ωB97M-V/SMD//B3LYP-D4 with no outer waters predicts that [PdCl3(H2O)]- in aqueous media (square-planar coordination, spin singlet) has a Pd–Cl Wiberg bond index (min) of 0.43, a largest Wiberg index of any bond between palladium and chlorine of 0.54 and a WBI(Pd–OH₂) of 0.22.